DFT results

Within r2SCAN, the ZnPtCe(110) surface [Pnma] is found to have a surface formation energy of 1.2 J m⁻².
The (0001) surface of MgSb4Se7 [P-3m1] was studied in r2SCAN, where its surface formation energy equals 0.0 J m⁻².
Within r2SCAN, the NiHf2(112) surface [I4/mcm] (nonmagnetic calculation) is found to have a surface formation energy of 2.1 J m⁻².
Within r2SCAN, the Ni2SrP4(133) surface [Fddd] (nonmagnetic calculation) is found to have a surface formation energy of 0.9 J m⁻².
Within r2SCAN, the In2MgS4(100) surface [P4122] (remark: may be polar) is found to have a surface formation energy of 0.7 J m⁻².
The (2-1-13) surface of Sc8HfN6 [R-3] was studied in r2SCAN, where its surface formation energy equals 1.7 J m⁻².
the Ir2Zr3Y(331) surface [Fd-3m] was studied in r2SCAN, where its surface formation energy equals 1.6 J m⁻².
Within r2SCAN+rVV10, the Pb4GeTeS4(11-20) surface [R3m] is found to have a surface formation energy of 0.6 J m⁻².
Within r2SCAN, the SnAgON(010) surface [Pmc21] is found to have a surface formation energy of 0.8 J m⁻².
the Ga2GeO5(110) surface [Pnnm] was studied in r2SCAN, where its surface formation energy equals 0.6 J m⁻².
the K3BrCl2(130) surface [Immm] was studied in r2SCAN+rVV10, where its surface formation energy equals 0.2 J m⁻².
Within PBEsol, the (10-13) surface of ScHfN [P3m1] is found to have a surface formation energy of 1.8 J m⁻².
The (02-21) surface of Mn2AlCr3S8 [R-3m] was studied in r2SCAN, where its surface formation energy equals 0.9 J m⁻².
Within r2SCAN, the AlZn2CuSe4(110) surface [I-42m] is found to have a surface formation energy of 0.5 J m⁻².
The (20-1) surface of Mg2RuSi2 [C2/m] was studied in r2SCAN, where its surface formation energy equals 1.0 J m⁻².
Within r2SCAN, the (011) surface of CsSbTeO6 [Imma] is found to have a surface formation energy of 0.9 J m⁻².